DFT results

Within r²SCAN, Co4Ni5H (I4/mmm) is found to have a formation energy from the elements of 0.0 eV per atom. TmS2 (No. 14) was studied in r²SCAN, where its formation energy from the elements equals -2.0 eV per atom. LiCu(BF4)F2 (C2/m) was studied in r²SCAN, where its formation energy from the elements equals -2.7 eV per atom. Within r2SCAN+rVV10, MgCdSe2 (R3m) is found to have a formation energy from the elements of -1.1 eV per atom. Within r²SCAN, Pr2O3 (No. 167) is found to have a formation energy from the elements of -3.5 eV per atom. Measurements on Pr2O3 (phase not stated) find a formation enthalpy of -1860 kJ/mol (298 K). Within r²SCAN, YMn2B2 (I4/mmm) (no spin) is found to have a formation energy from the elements of -0.2 eV per atom. Within HSEsol, NaNbS2 (No. 194) is found to have a formation energy from the elements of -1.4 eV per atom. NaMnO2 (No. 58) was studied in r2SCAN+U+rVV10, where its formation energy from the elements equals -1.9 eV per atom. wurtzite AlP (P63mc) was studied in r2SCAN+rVV10, where its formation energy from the elements equals -0.7 eV per atom. Experimentally, AlP (F-43m) has a formation enthalpy of -166.5 kJ/mol (single crystal, 298 K). Within r²SCAN, NaVWO6 (No. 2) is found to have a formation energy from the elements of -2.4 eV per atom. Na8Sr3MgNi4F24 (No. 1) was studied in r²SCAN, where its formation energy from the elements equals -3.1 eV per atom. Within PBE0, LiMgF3 (No. 12) is found to have a formation energy from the elements of -3.4 eV per atom. Within HSEsol, Zn3Al2Te6 (R3) is found to have a formation energy from the elements of -0.6 eV per atom. Na2CoGeO4 (Pc) was studied in r²SCAN, where its formation energy from the elements equals -1.7 eV per atom. Within HSE, Li2Be(CO3)2 (No. 1) is found to have a formation energy from the elements of -1.9 eV per atom. ScNiB (Pnma) was studied in r²SCAN, where its formation energy from the elements equals -0.5 eV per atom. LaCo5P3 (No. 63) was studied in r²SCAN, where its formation energy from the elements equals -0.7 eV per atom. Ac2CuTcO6 (P21/c) was studied in r²SCAN, where its formation energy from the elements equals -2.6 eV per atom. Cr4ZnSb4Te (No. 160) was studied in r²SCAN, where its formation energy from the elements equals -0.2 eV per atom. Within r²SCAN, KCuCrS3 (No. 63) is found to have a formation energy from the elements of -0.9 eV per atom. Within r²SCAN, Zr2V3Fe (No. 166) is found to have a formation energy from the elements of -0.1 eV per atom. K2MnF5 (P-1) was studied in r2SCAN+U+rVV10, where its formation energy from the elements equals -3.0 eV per atom. Within r2SCAN+rVV10, TlErS2 (No. 166) is found to have a formation energy from the elements of -1.7 eV per atom. Within r2SCAN+rVV10, SrSe15O31 (Pm) is found to have a formation energy from the elements of -0.9 eV per atom.